Calculations on an O atom (in a molecule with no bond to the surface; bonded to H and C; accepting an H bond from O, donating an H bond to O) of intact adsorbed hexafluoroacetylacetone (enol) on α-cristobalite SiO2(101) with 4.9 single silanols per nm² (coverage 0.61 per nm²) with r2SCAN ΔSCF on r2SCAN+rVV10 geometries (remark: its lab check passed, but had no case like this) yield an O 1s BE (vs. E_vac of the adsorbate-free surface, one-point calibration to experiment) of 540.51 eV, an O 1s chemical shift referenced to the substrate's own O 1s line of 2.54 eV, a ΔBE_initial(O 1s) vs. substrate peak of 2.56 eV and a final-state contribution to the O 1s core-level shift relative to the substrate peak of -0.02 eV.
Calculations on randomly placed V vacancies in VSi2 in P6222 (3.2 per 100 lattice sites, or 10% of the V sites) with PBEsol yield an atomic RMSD from ideal lattice sites of 0.05 angstrom and a largest principal strain against the perfect crystal at equal volume (in any cell, uncertain by up to 2 points) of 0.3 %.
Calculations on an In atom (bonded to 5 O at 2.06 to 2.29 Å) in amorphous In-Zn oxide (In:Zn = 5:1) (defect-free, quenched sample 1) with r2SCAN with semicore states (remark: such values missed their lab check, which had only other elements; a learned potential made the glass) yield a ¹¹⁵In quadrupolar coupling constant C_Q of -292 MHz.
With ωB97M-V//ωB97X-D3(BJ), we obtain for the gas-phase dissociation YCp3⁻ → YCp2⁻ + Cp (remark: not checked against measurements; spin-contaminated; more diffuse functions might bind the anion more) a dissociation energy D_0 of 4.11 eV.
Calculations on a gain peak (mostly the N-H stretch of hydrogen-bonded NH bonded to two Si; the lower in wavenumber of 2 such) in the infrared difference spectrum (after less before, reacting groups only, field normal to the surface, 20 cm-1 line width) of the step N-H* + SiMe3Cl → N-SiMe2Cl* + CH4 on β-Si3N4(0001) with NH2 and NH coverages of 6.0 and 6.0 nm⁻² (slab model with a cell area of 1.5 nm²) with r2SCAN+rVV10 (remark: such values missed their lab check in r2SCAN+rVV10; the product may have lower forms) yield a harmonic vibrational wavenumber ν̃ of 3161 1/cm.
Calculations on the gas-phase reaction GeCl4 + H2S → GeCl3(SH) + HCl with ωB97M(2)//PBE0-D3(BJ) (remark: not checked against measurements; the barrier from the reactants' complex may be much higher) yield an enthalpy of activation, ΔH‡, at T = 298 K for a single step, with separated reactants as the zero of enthalpy of 137.8 kJ mol⁻¹.
With HISS + transition-state theory with r2SCAN prefactors, we obtain for an O vacancy in amorphous In-Ga oxide (In:Ga = 1:2) (180-atom sample no. 5) (remark: a learned potential made the glass; not checked against measurements; the highest saddle's energy is only estimated) a trap-limited defect diffusivity at 100 °C as log10(D in cm²/s), EF at the CBM, trapping in charge state 0 of -22.9, a trap-limited defect diffusivity at 200 °C as log10(D in cm²/s), EF at the CBM, trapping in charge state 0 of -18.5, a trap-limited defect diffusivity at 300 °C as log10(D in cm²/s), EF at the CBM, trapping in charge state 0 of -15.5 and a trap-limited defect diffusivity at 400 °C as log10(D in cm²/s), EF at the CBM, trapping in charge state 0 of -13.5.
With scalar-relativistic r2SCAN, we obtain for the Sr–I pair (neutral atoms, isolated) (best candidate found for the electronic ground state) an E_HOMO at R = 2.4 Å of -3.29 eV and an E_HOMO at R = 2.6 Å of -3.45 eV.
With PBEsol, we obtain for substitution of Si by As at the coincidence interface formed by the Si-terminated (111) surface of CoSi2 and the Ta-terminated (0001) surface of WC-type TaN (areal solute density 1/0.86 nm⁻², commensurate 7:12 surface cells, θ = 10.9°, ε(TaN) = -2.2%, -2.2%) (remark: the same calculation in r2SCAN missed its lab check; an idealized interface, with no sites tried inside the TaN; the conductor would break within itself first) a ΔW_sep per solute atom (Rice-Wang), solute on the TaN fracture surface, negative for embrittlement of -0.94 eV.
Calculations on the V_Pt–H complex in platinum dialuminide in Fm-3m (H at a site neighboring 2 Al) with RPBE on rescaled r2SCAN geometries (remark: not checked against measurements) yield a vacancy trapping energy of interstitial hydrogen neglecting zero-point energy (positive when trapping is favorable) of 0.56 eV and an energy released when the vacancy captures an interstitial H atom (positive if exothermic, with r²SCAN zero-point correction) of 0.57 eV.
With ωB97M-V/SMD//B3LYP-D4 with no outer waters, we obtain for aqueous [Hf(C2H5NO2)(OH)4(H2O)] (distorted octahedral, singlet, ligand bound by 1 carboxyl O, protonated at amine N; ligand, in any protonation state: glycinate) an orbital energy of the HOMO of -10.419 eV, a lowest virtual orbital energy εL (possibly a diffuse state) of 0.645 eV, a continuum solvation free energy ΔG_solv of -256.2 kJ mol⁻¹ and a dipole moment of 20.06 D.
With ωB97M-V//ωB97X-D3(BJ), we obtain for gaseous PhCN (name: benzonitrile) a vertical ionization potential of 9.74 eV, an IP_ad of 9.55 eV and an AEA of 0.09 eV.
With r2SCAN, we obtain for an O atom (bonded to 1 In and 2 Ga; 3.71 Å from the defect) at interstitial H (charge -1; as H on metal; nearest metals In at 1.7 Å, In at 3.0 Å, Ga at 3.2 Å, In at 3.3 Å and Zn at 3.6 Å) in a-InGaZnO4 at a low density of 4.75 g/cm³ (remark: such values missed their lab check; a learned potential made the glass; usually not the lowest form at this charge) a NQCC C_Q for ¹⁷O of 4.12 MHz and a η (EFG) of 0.21.
Calculations on TiO2 (rutile phase, 8-f.u. supercell, 1 Ti replaced with Si) ((001) film at +2% biaxial strain, space group C2, the ideal rutile cell's axes a ≤ b, single domain at 0 K and fixed strain) with PBEsol (remark: the same calculation in r2SCAN+rVV10 missed its lab check; functionals disagree on how polar it is; the cell is polar, so this may be a frozen ferroelectric's response; undoped rutile TiO2 comes out much too soft) yield an out-of-plane dielectric constant between fields of ±1 MV/cm of 116, an out-of-plane induced polarization at 1 MV/cm of 10.20 μC/cm² and a stored energy density at an out-of-plane field of 1 MV/cm of 5.05 J/cm³.
With PBEsol, we obtain for a single Ir adatom on Ir(111) with 25% of the surface-layer atoms replaced by Ga (remark: not checked against measurements; the added element's arrangement is assumed) a lowest hopping diffusion barrier of 0.373 eV and an exchange-mechanism migration barrier of the adatom at the surface of 0.644 eV.
With ωB97X-D3(BJ), we obtain for gaseous Si(O)H⁺ (singlet, rearranged, cation of: hydridooxosilicon) a harmonic wave number ν̃ of vibration 1 of 4 in order of increasing energy of 392 1/cm, a harmonic wave number ν̃ of vibration 2 of 4 in order of increasing energy of 394 1/cm, a harmonic wave number ν̃ of vibration 3 of 4 in order of increasing energy of 1145 1/cm and a harmonic wave number ν̃ of vibration 4 of 4 in order of increasing energy of 3851 1/cm.
With ωB97M-V without VV10//ωB97X-D3(BJ), we obtain for gaseous AsOF3 (name: trifluorooxoarsenic) (remark: not checked against measurements) an isotropic static electronic polarizability of 4.82 Å³.
Calculations on an antipolar Pbca Hf0.5Zr0.5O2 (100) slab in vacuum (5 cation layers) (indexing cell: 10.0 × 5.2 × 5.1 Å, cation order: alternating Hf/Zr planes, adsorbates: none) with r2SCAN+rVV10 (remark: not checked against measurements; the k-mesh can miss a band edge) yield an electron affinity χ referenced to the bulk CBM on the side with the higher vacuum level of 3.63 eV and an electron affinity (EA) based on the bulk conduction band edge, on the side where the vacuum level is lower of 3.34 eV.
With PBE0-D3(BJ)//ωB97X-D3(BJ), we obtain for the gas-phase dissociative ionization e⁻ + AlOCl → AlCl + O⁺ + 2 e⁻ (remark: not checked against measurements) a thermochemical threshold Eth(0 K) of 17.98 eV.
With DD-r2SCAN, we obtain for the V_{Si}–Ge_{Si} pair in silicon-I (most stable configuration of each charge state) (remark: the spin is unsure) an Ω_rel for q = -1 with EF at the valence-band maximum of -17.3 Å³, a trace of the relaxation volume tensor for q = -1, EF at the CBM of -14.6 Å³, a lower bound over defect orientations of the formation energy change per unit tensile biaxial strain in the (001) plane, charge -1, Fermi level at VBM of 55 meV/%, a (dE_f/dε_∥)_max over orientations, (001) biaxial strain, tension positive, q = -1, EF = E_VBM of 296 meV/%, a strain derivative of the defect formation energy for uniaxial stress along [110] (tensile strain positive), charge state -1, EF at the VBM, minimum over defect orientations of 19 meV/% and a max. dE_f/dε over orientations (uniaxial stress ∥ [110], tensile ε > 0, q = -1, EF = E_VBM) of 214 meV/%.
Calculations on PtCl⁻ formation through loss of neutral CO in DEA to gaseous PtCl(CO) with B2GP-PLYP-D3(BJ)//ωB97X-D3(BJ) (remark: not checked against measurements) yield a thermochemical threshold Eth(0 K) of 0.40 eV.
With ωB97M-V//ωB97X-D3(BJ), we obtain for the gas-phase ion-pair formation e⁻ + Se(NH2)(OiPr) → Se(OiPr)⁺ + NH2⁻ + e⁻ (remark: not checked against measurements) a thermochemical threshold Eth(0 K) of 10.27 eV.
With PBE0-D3(BJ)//ωB97X-D3(BJ), we obtain for the gas-phase dissociative electron attachment e⁻ + CoCl2(tmeda) → CoCl(tmeda) + Cl⁻ (tmeda: tetramethylethylenediamine) (remark: not checked against measurements) a thermochemical threshold Eth(0 K) of 0.84 eV.
Calculations on one Cd atom on free-standing monolayer h-BN with a four-atom hole (one B and its three neighbours) with r2SCAN+rVV10 (remark: this method missed its lab check) yield a binding strength at the deepest site, measured from the isolated atom (positive if bound) of 0.26 eV, an energy at the penetration transition state, referenced to the free atom of 2.12 eV, a lowest-energy-site energy with respect to bulk cadmium of 1.07 eV, a transition-state energy of through-layer migration, bulk cadmium as reference of 3.44 eV, an energy relative to an adatom on the pristine sheet at its deepest site of -0.08 eV and a ΔETS for passing through the sheet (ref. adatom on pristine sheet) of 2.29 eV.
Calculations on NF3 adsorbed on hydroxylated α-Al2O3(0001), with 15.3 bridging OH per nm² (coverage 0.73 per nm², intact) with rev-vdW-DF2//r2SCAN+rVV10 (remark: not checked against measurements) yield a ΔE_ads (negative means binding) of -0.19 eV.
With rev-vdW-DF2, we obtain for *CFO → *CF + *O over Rh(111) (remark: this method missed its lab check) an activation barrier relative to the adsorbed reactant of 1.51 eV.
Calculations on a Ga atom (bonded to 4 O; to 5 O without the defect; 2.48 Å from the defect) at an O vacancy (charge +2; the missing O was bonded to 4 Ga; nearest metals Ga at 2.2 Å, Ga at 2.2 Å, Ga at 2.5 Å, Ga at 2.7 Å and Ga at 3.5 Å) in amorphous indium-gallium oxide (1:5 In:Ga) with HSE06 on r2SCAN geometries (remark: such values missed their lab check; a learned potential made the glass) yield a NQCC C_Q for Ga-71 of 32.1 MHz.
Calculations on Si-terminated fluorite-structure NiSi2(111) with 8.0 × 10¹⁴ O atoms/cm², randomly deposited and then annealed (slab cut with its surface layer 0.78 Å above the adjacent (Ni) layer, cell cross section 151 Å², mean of 2 samples) with r2SCAN (remark: not checked against measurements) yield a k∥-conserving fraction of electron reflection of 0.54 and an electron band-switching probability on reflection of 0.37.
Calculations on an ordered monolayer of the carboxylic acid C12H24O2 (R-COOH → RCOO* + ½ H2, R = undecyl) on clean Ru(0001) (5.29 molecules/nm², 1 per cell) with rev-vdW-DF2 (remark: this kind of calculation missed its lab check; such changes were mostly too negative) yield a change in work function after coating (Δφ) of -1.82 eV.
Calculations on the reaction Hf(C2H5)4* → Hf vacancy + Hf(C2H5)4(g) at a top Hf atom (originally bonded to 4 O and 3 Cl) on chlorinated monoclinic HfO2(-111), with 9.2 Cl per nm² (1.31 nm² cell) with RPBE//r2SCAN+rVV10 (remark: not checked against measurements; includes the strain of a crowded layer; may include a rearrangement of the surface) yield an energy change on desorption of the etch product of -1.27 eV.
Calculations on a cell of 16 MgO formula units in the NaCl structure with 1 Be substituting for Mg ((111) film clamped to the lattice of NbN, space group Cm, pseudocubic axes a ≤ b ≤ c) with PBEsol (remark: not checked against measurements) yield a lattice parameter a of 4.297 angstrom, a b lattice parameter of 4.306 angstrom, a c-axis length of 4.306 angstrom, a unit-cell volume per formula unit (V/Z) of 19.87 Å³ and a maximum lattice angle deviation from 90° of 2.4 deg.
Calculations on (Mg, Zr)-codoped wurtzite AlN (12.5% and 12.5% of cation sites, respectively) with the dopants ordered into continuous columns parallel to c (unstrained Al36Mg6Zr6N48 supercell) with r2SCAN+rVV10 yield a κ⊥ (static, perpendicular to c, fixed strain) of 8.84 and a static relative permittivity εr along c at constant strain of 12.18.